Simulation summary

- bare Co(0001), ordered monolayer of the sulfonic acid C8H18O3S (R-SO3H → RSO3* + ½ H2, R = octyl), 3.17 molecules per nm², 1 per cell: r²SCAN+rVV10 on rev-vdW-DF2 geometries (remark: not checked against measurements) reaction energy per molecule (from the uncoated surface and the gas, negative if favourable) -1.92 eV, work function of the uncoated surface 5.14 eV
- bare Ru(0001) surface, ordered monolayer of the thiol C6H6S (R-SH → RS* + ½ H2, R = phenyl), 4.54 molecules/nm², 2 per cell: r²SCAN+rVV10 on rev-vdW-DF2 geometries (remark: not checked against measurements) reaction energy per molecule (from the uncoated surface and the gas, negative if favourable) -2.65 eV, work function of the uncoated surface 5.16 eV
- adsorbate-free Cu₂O(111), ordered monolayer of the thiol C11H25NS (R-SH → RS* + H*, R = 11-aminoundecyl, H* on a surface anion), 4.84 molecules/nm², 3 per cell: r²SCAN+rVV10 on rev-vdW-DF2 geometries (remark: not checked against measurements; a non-stoichiometric surface may be more stable; the molecules pull a cation off the surface, and may etch it) reaction energy per molecule (from the uncoated surface and the gas, negative if favourable) -2.78 eV
- bare α-Al2O3(0001), ordered monolayer of the alcohol C18H38O (R-OH → RO* + H*, R = octadecyl, H* on a surface anion), 5.11 molecules per nm², 1 per cell: BEEF-vdW on rev-vdW-DF2 geometries (remark: not checked against measurements) reaction energy per molecule (from the uncoated surface and the gas, negative if favourable) -2.47 eV
- bare Mo(110) surface, ordered monolayer of the alkyne C10H18 (R-C≡CH → RCC* + ½ H2, R = octyl), 4.09 molecules/nm², 2 per cell: rev-vdW-DF2 (remark: not checked against measurements) reaction energy per molecule (from the uncoated surface and the gas, negative if favourable) -3.99 eV, reaction energy per area (from the uncoated surface and the gas, negative if favourable) -16.3 eV/nm², work function of the uncoated surface 4.84 eV
- clean (001) surface of monoclinic WO₃, ordered monolayer of the phosphonic acid C12H24F3O3P (R-PO(OH)2 → RPO3H* + H*, R = 12,12,12-trifluorododecyl, H* on a surface anion), 3.69 molecules/nm², 2 per cell: BEEF-vdW on rev-vdW-DF2 geometries (remark: not checked against measurements; protons moved, so the layer isn't quite the equation's product) reaction energy per molecule (from the uncoated surface and the gas, negative if favourable) -2.13 eV
- bare (101) surface of anatase TiO₂, ordered monolayer of the alcohol C4H10O (R-OH → RO* + H*, R = butyl, H* on a surface anion), 5.17 molecules/nm², 2 per cell: r²SCAN+rVV10 on rev-vdW-DF2 geometries (remark: not checked against measurements; protons moved, so the layer isn't quite the equation's product) reaction energy per molecule (from the uncoated surface and the gas, negative if favourable) -1.29 eV
- bare W(110) surface, ordered monolayer of the phosphonic acid C11H25O4P (R-PO(OH)2 → RPO3H* + ½ H2, R = 11-hydroxyundecyl), 3.54 molecules/nm², 1 per cell: r²SCAN+rVV10 on rev-vdW-DF2 geometries (remark: not checked against measurements) reaction energy per molecule (from the uncoated surface and the gas, negative if favourable) -3.83 eV, work function of the uncoated surface 5.02 eV
- bare Ag(111) surface, ordered monolayer of the thiol C11H24S (R-SH → RS* + ½ H2, R = undecyl), 5.56 molecules/nm², 2 per cell: BEEF-vdW on rev-vdW-DF2 geometries (remark: not checked against measurements; without the metal adatoms that real thiolates bind) reaction energy per molecule (from the uncoated surface and the gas, negative if favourable) -0.95 eV
- bare Cu(111) surface, ordered monolayer of the phosphonic acid C11H23O3P (R-PO(OH)2 → RPO3H* + ½ H2, R = undec-10-enyl), 3.64 molecules/nm², 1 per cell: rev-vdW-DF2 (remark: not checked against measurements) reaction energy per molecule (from the uncoated surface and the gas, negative if favourable) -2.11 eV, reaction energy per area (from the uncoated surface and the gas, negative if favourable) -7.7 eV/nm², work function of the uncoated surface 5.07 eV
- bare monoclinic HfO2(001), ordered monolayer of the sulfonic acid C4H10O3S (R-SO3H → RSO3* + H*, R = butyl, H* on a surface anion), 2.53 molecules per nm², 2 per cell: r²SCAN+rVV10 on rev-vdW-DF2 geometries (remark: not checked against measurements; includes a rearrangement of the surface) reaction energy per molecule (from the uncoated surface and the gas, negative if favourable) -3.63 eV
- H-terminated Si(100)-(2×1) (one H per dimer atom), ordered monolayer of the alkene C13H26 (Si-H* + R-CH=CH2 → Si-CH2CH2R*, R = undecyl), 3.38 molecules/nm², 2 per cell: rev-vdW-DF2 (remark: not checked against measurements) reaction energy per molecule (from the uncoated surface and the gas, negative if favourable) -2.29 eV, reaction energy per area (from the uncoated surface and the gas, negative if favourable) -7.7 eV/nm²
- bare Ir(111) surface, ordered monolayer of the phosphonic acid C8H19O3P (R-PO(OH)2 → RPO3H* + ½ H2, R = octyl), 3.93 molecules/nm², 1 per cell: r²SCAN+rVV10 on rev-vdW-DF2 geometries (remark: not checked against measurements; a thicker slab probably binds a little more strongly) reaction energy per molecule (from the uncoated surface and the gas, negative if favourable) -2.16 eV
- adsorbate-free TiN(100), ordered monolayer of the carboxylic acid C13H10O2 (R-COOH → RCOO* + ½ H2, R = biphenyl-4-yl), 3.74 molecules/nm², 1 per cell: optB88-vdW on rev-vdW-DF2 geometries (remark: not checked against measurements) reaction energy per molecule (from the uncoated surface and the gas, negative if favourable) -3.27 eV
- β-Si₃N₄(0001) terminated with 6.0 OH nm⁻² and 6.0 NH nm⁻², ordered monolayer of the silanetriol C18H40O3Si (O-H* + R-Si(OH)3 → O-Si(OH)2R* + H2O, R = octadecyl), 2 molecules/nm², 1 per cell: optB88-vdW on rev-vdW-DF2 geometries (remark: not checked against measurements; the silanes aren't cross-linked) reaction energy per molecule (from the uncoated surface and the gas, negative if favourable) -2.74 eV
- bare Au(111), ordered monolayer of the thiol C4H10S (R-SH → RS* + ½ H2, R = butyl), 3.92 molecules per nm², 2 per cell: optB88-vdW on rev-vdW-DF2 geometries (remark: not checked against measurements; without the metal adatoms that real thiolates bind; without the herringbone reconstruction) reaction energy per molecule (from the uncoated surface and the gas, negative if favourable) -0.91 eV
- α-quartz SiO2(0001) with 9.7 geminal silanols per nm², ordered monolayer of the silanetriol C8H20O3Si (O-H* + R-Si(OH)3 → O-Si(OH)2R* + H2O, R = octyl), 4.87 molecules per nm², 1 per cell: optB88-vdW on rev-vdW-DF2 geometries (remark: not checked against measurements; the silanes aren't cross-linked) reaction energy per molecule (from the uncoated surface and the gas, negative if favourable) -1.35 eV
- bare Ta(110) surface, ordered monolayer of the thiol C2H6S (R-SH → RS* + ½ H2, R = ethyl), 3.72 molecules/nm², 2 per cell: BEEF-vdW on rev-vdW-DF2 geometries (remark: not checked against measurements) reaction energy per molecule (from the uncoated surface and the gas, negative if favourable) -2.65 eV, work function of the uncoated surface 5.01 eV